Calculated properties

| Formula | Space group | Case | Method | Remark | Result |
|---|---|---|---|---|---|
| baddeleyite-type hafnia | - | Mo substituting for Hf, charge +2, atom: Hf with 7 O at 2.03 to 2.22 Å, 4.0 Å from the defect | HSE06 ΔSCF on r2SCAN geometries | such values missed their lab check, which had only other elements; the frozen core may make Hf's shifts 10 to 20% too large | Hf 4f XPS chemical shift relative to the defect-free host 0.58 eV |
| monoclinic IGZO (InGaZnO4) | P2/m, #10 | complex of Hf substituting for In and a vacancy on the Zn sublattice, Ga and Zn ordered in rows, charge -1, on the In site with 6 O at 2.17 to 2.23 Å, atom: Hf with 7 O at 1.99 to 2.43 Å, part of the defect | HSE06 ΔSCF on r2SCAN geometries | such values missed their lab check, which had only other elements; the frozen core may make Hf's shifts 10 to 20% too large | Hf 4f XPS chemical shift vs. Hf on the Ga site (q = +1) -0.63 eV |
| HfZrO4 | Pc | N on O's site, polar orthorhombic phase, Hf and Zr in alternate (001) planes, charge -1, on the O site with 2 Hf at 2.12 to 2.24 Å and 2 Zr at 2.15 to 2.26 Å, atom: Hf with 6 O at 2.05 to 2.25 Å and 1 N at 2.09 Å, 2.1 Å from the defect | PBEsol ΔSCF on r2SCAN geometries | such values missed their lab check, which had only other elements; the frozen core may make Hf's shifts 10 to 20% too large | Hf 4f XPS chemical shift relative to the defect-free host -0.51 eV |
| amorphous HfO2 between TiN(001) electrodes with 5.2 more O per nm² | - | Hf atom (bonded to 7 O at 2.07 to 2.38 Å and 1 F at 2.61 Å; bonded to the added F; 3.4 Å into the amorphous HfO2 from the electrode's outer plane) at F on O's site (1.9 Å into the amorphous HfO2 from the electrode's outer plane) in a stack | LAK ΔSCF on r2SCAN geometries | atoms' shifts narrowly missed their lab check; one small model of the interface; the stack has a lower, rebuilt form; a final state screened by an electron from the metal, up to 1 eV under the poorly screened one; the shift's zero is unsure by a few tenths of an eV; the frozen core made Hf's shifts 21% too large in test molecules | Hf 4f binding energy minus its average over sites 3 to 5.5 Å from the metal in amorphous HfO2 without the defect 0.68 eV |
| tetragonal hafnium orthosilicate (HfSiO4) | I41/amd, #141 | vacancy on the Hf sublattice, charge -2, atom: Hf with 7 O at 1.96 to 2.22 Å, 3.6 Å from the defect | HSE06 ΔSCF on r2SCAN geometries | such values missed their lab check, which had only other elements; the frozen core may make Hf's shifts 10 to 20% too large | Hf 4f XPS chemical shift relative to the defect-free host -0.74 eV |
| a-HfO2/a-Al2O3 stack | - | Hf atom (bonded to 5 O at 2.01 to 2.26 Å; 2.0 Å from the defect's centre; 2.1 Å into the amorphous HfO2 from the interface) at an O vacancy (charge +1; spin moment 1 μB; 3.1 Å into the amorphous HfO2 from the interface) in a stack | r2SCAN ΔSCF on HSE06 geometries | atoms' shifts narrowly missed their lab check; one small model of the interface; the mean of any spin-split line; the frozen core made Hf's shifts 21% too large in test molecules | change in the same atom's Hf 4f binding energy on introducing the defect 0.19 eV |
| orthorhombic Hf0.5Zr0.5O2(100) film on an amorphous SiO2 substrate | - | Hf atom (bonded to 5 O at 1.94 to 2.32 Å and 1 Zr at 3.38 Å; 1.8 Å from the defect's centre; 1.5 Å into the orthorhombic Hf0.5Zr0.5O2 from the interface) at an O vacancy (charge -2; 1.8 Å into the orthorhombic Hf0.5Zr0.5O2 from the interface) in a stack | r2SCAN ΔSCF on HSE06 geometries | atoms' shifts narrowly missed their lab check; one small model of the interface; the alloy is an ordered stand-in; the frozen core made Hf's shifts 21% too large in test molecules | core-level Hf 4f binding-energy shift (relative to the mean line inside the orthorhombic Hf0.5Zr0.5O2 without the defect) -1.95 eV |
| amorphous HfO2 on amorphous In3GaZn2O8 | - | Hf atom (bonded to 7 O at 2.05 to 2.37 Å; 1.4 Å into the amorphous HfO2 from the interface) in a stack | r2SCAN ΔSCF on HSE06 geometries | atoms' shifts narrowly missed their lab check; one small model of the interface; the frozen core made Hf's shifts 21% too large in test molecules | ΔE_B(Hf 4f) referenced to the average line position inside the a-HfO2 layer 0.21 eV |
| a-HfO2 on monolayer WS2 | - | Hf atom (bonded to 6 O at 1.93 to 2.26 Å; 6.6 Å into the amorphous HfO2 from the interface) in a stack | HSE06 ΔSCF on HSE06+D3(BJ) geometries | atoms' shifts narrowly missed their lab check; one small model of the interface; the frozen core made Hf's shifts 21% too large in test molecules | ΔE_B(Hf 4f) referenced to the average line position inside the a-HfO2 layer 0.10 eV |